First-principles data

Compound, Space group, System, Method, Remark, Result
α-AlF3(01-12) at its fivefold site, -, "ligand transfer F* + BCl3 → Cl* + BFCl2, which hands Cl to a top Al atom (originally bonded to 5 F), 1.92 nm² cell", ωB97M-V//r2SCAN+rVV10, r2SCAN+rVV10 missed its lab check on barriers; a lower path may exist; the saddle may be that of another motion, forward activation barrier starting from the adsorbed reactant 0.44 eV; transition-state energy relative to the separated reactants -0.63 eV; reverse activation barrier relative to the adsorbed products 0.01 eV
2H-phase WS2 (P63/mmc) with 1.56% P-for-S substitution (dopant concentration 5.7×10²⁰ cm⁻³), -, "bulk layered crystal, periodic array of neutral dopants, at the undoped r2SCAN+rVV10 lattice, no spin-orbit coupling", r2SCAN on r2SCAN+rVV10 geometries, not checked against measurements, free holes per dopant 1
copper, Fm-3m, "substrate-free layer, 1.77 nm thick, parallel to the (110) plane, 14 atomic layers", r²SCAN, -, N(EF) 0.284 states/(eV atom)
atomic oxygen adsorbed as a layer on N/Ti-terminated TiN(100), -, 1.07 nm² cell, optB88-vdW//rev-vdW-DF2, not checked against measurements, "E_form per adsorbate (mean, 0.9 nm⁻², O2(g) reference) -3.21 eV; E_form per adsorbate (mean, 3.7 nm⁻², O2(g) reference) -2.95 eV; E_form per adsorbate (mean, 5.6 nm⁻², O2(g) reference) -2.73 eV"
4H-silicon carbide, -, "gadolinium substitutional on silicon, 4H polytype, quasi-cubic (k) Si site, charge -1, no free-carrier scattering, 1e20 defects/cm³, averaged over directions", r2SCAN + T-matrix and Boltzmann transport, this method missed its lab check on dopants that give free carriers; the defect's scattering is probably a little low, LTC at 300 K with a 20 nm boundary MFP 25.3 W/m·K; LTC at 300 K with a 100 nm boundary MFP 53.2 W/m·K; LTC at 300 K with a 1000 nm boundary MFP 80.4 W/m·K
InGaZnO4 quenched into the amorphous state at 3 K ps⁻¹, -, "O atom (bonded to 1 Ga and 2 Zn at 1.82 to 1.90 Å), defect-free, quenched sample 2", r²SCAN, such values missed their lab check; a learned potential made the glass, ¹⁷O quadrupolar coupling constant C_Q 3.52 MHz; EFG asymmetry parameter η 0.36
an isolated pair of neutral V and Tc atoms, -, "lowest electronic state found, head-on collision, by centre-of-mass energy", scalar-relativistic MP2, "not checked against measurements; less sure, as one determinant describes the pair poorly; far from CCSD(T), as second order isn't enough", minimum interatomic separation R_min in a collision at 1 eV 1.378 Å; minimum interatomic separation R_min in a collision at 3 eV 1.354 Å; minimum interatomic separation R_min in a collision at 10 eV 1.286 Å; minimum interatomic separation R_min in a collision at 30 eV 1.171 Å
wurtzite AlN with 4.17% Ca and 2.08% Ta on the cation sublattice, -, "stress-free, one quasi-random Al45Ca2TaN48 cell, single domain", LDA, not checked against measurements, "e33 1.76 C/m²; e31 -0.67 C/m²; e15 -0.37 C/m²; effective piezoelectric stress coefficient e31,f of a clamped film -1.31 C/m²"
wurtzite-type Al0.75Sc0.25N doped with magnesium on 4.17% of the cation sites and oxygen on 4.17% of the anion sites, -, "stress-free, one quasi-random Al34Sc12Mg2N46O2 cell", LDA, -, longitudinal sound velocity v33^D 8.98 km/s
SiCl3N(CH3)2 adsorbed on Si-terminated tetragonal MoSi2(112), -, -, detailed balance with unit sticking on r2SCAN+rVV10//rev-vdW-DF2, the same calculation in rev-vdW-DF2 missed its lab check on binding energies, log10 of the thermal desorption rate constant k_des in s⁻¹ at 200 °C 8.2; log10 of the thermal desorption rate constant k_des in s⁻¹ at 300 °C 9.9; log10 of the thermal desorption rate constant k_des in s⁻¹ at 400 °C 11.1
"aqueous conversion of [Ti(C5H7O2)(OH)(H2O)3]²⁺ (octahedral, singlet, ligand bound by 2 carbonyl O) to [Ti(C5H7O2)(OH)(H2O)4]²⁺ (pentagonal bipyramidal, singlet, ligand bound by 2 carbonyl O)", -, "balanced by liquid water; ligand, in any protonation state: acetylacetonate", ωB97M-V/SMD//B3LYP-D4 with no outer waters, not checked against measurements, standard ΔG at 25 °C 26.8 kJ/mol
OH-terminated amorphous SiO2 (4.1 OH nm⁻²), -, "reaction O-H* + HfCp(OMe)3 → O-Hf(C5H5)(OMe)2* + MeOH (HfCp(OMe)3 = (cyclopentadienyl)trimethoxohafnium) at a full inhibitor layer of acetic acid (bound by AcOH + OH* → C2H3O2* + H2O; 3.4 per nm²), 1.45 nm² cell, gas at 10 Pa", transition-state theory on ωB97M-V//r2SCAN+rVV10, not checked against measurements; one patch of a glass that a learned potential made; the slab has a lower form; with estimated vibrations, activation energy for reaction out of the adsorbed state from the Arrhenius equation at 250 °C 0.48 eV; log10 of the forward rate constant from the adsorbed state (s⁻¹) at 250 °C 8.5; log10 of the backward rate constant (s⁻¹) at 250 °C 8.9; log10 of the reactive sticking coefficient at 250 °C -6.4